DFT results

According to rev-vdW-DF2, scission of surface-bound Si(CH<sub>3</sub>)<sub>3</sub>(OH) into surface-bound Si(CH<sub>3</sub>)<sub>2</sub>(OH) and CH<sub>3</sub> on Ru(0001) (remark: this method missed its lab check) has a forward barrier E<sub>a</sub>,fwd, referenced to the adsorbed reactant of 0.80 eV and a transition-state energy relative to the gas-phase reactant of -0.10 eV.

According to HISS, F_O in a-InGaZnO<sub>4</sub> (at an O site with original bond lengths of 1.84 and 1.88 Å (Ga–O) and 2.03 Å (Zn–O), E<sub>F</sub> at the CBM, relative to ½F<sub>2</sub> and ½O<sub>2</sub>) (remark: a learned potential made the glass; not checked against measurements; one site in one model) has a charged-state formation energy (q = +1) of -0.04 eV.

At the r²SCAN+rVV10 on rev-vdW-DF2 geometries level, an ordered monolayer of the aminosilane C12H29NSi (O-H* + R-SiMe2(NMe2) → O-SiMe2R* + HNMe2, R = octyl) on α-quartz SiO<sub>2</sub>(0001) surface with a geminal silanol density of 9.7 nm⁻² (remark: not checked against measurements; a small difference, which magnifies errors) shows a reaction energy ΔE<sub>r</sub> per molecule inserted into the monolayer (from 1.95 to 2.44 molecules/nm², negative if downhill) of -0.9 eV and a reaction energy ΔE<sub>r</sub> per molecule inserted into the monolayer (from 2.44 to 3.25 molecules/nm², negative if downhill) of 0.0 eV.

At the r²SCAN on r²SCAN+rVV10 geometries level, a surface O atom (bonded to H and Hf, and to C of the adsorbate; donating an H bond to O; 0.4 Å below the adsorbate-free surface's top heavy atom) beside intact adsorbed butanal on a-HfO<sub>2</sub> with OH coverage of 6.7 nm⁻² (0.84 nm⁻² coverage) (remark: one small patch, and a learned potential made the glass; a bond of the surface opens) shows an initial-state Bader charge of O (no core hole) of -1.25 e and an atoms-in-molecules (AIM) charge on O with the core vacancy present and its charge counted of -0.77 e.

According to transition-state theory on PBEsol with r²SCAN+rVV10's prefactor, a single Mo adatom at a close-packed step on Mo(110) with Si in every other edge site (remark: the same calculation in r2SCAN+rVV10 missed its lab check on barriers; the adatom is metastable, as it's lower once it enters or rearranges the surface; the added element's arrangement is assumed) has a hop frequency per pathway for crossing the descending step at 25 °C of 1.2e-17 s⁻¹, a hop frequency per pathway for crossing the descending step at 100 °C of 1e-11 s⁻¹, a hop frequency per pathway for crossing the descending step at 250 °C of 6.1e-05 s⁻¹ and a hop frequency per pathway for crossing the descending step at 400 °C of 0.34 s⁻¹.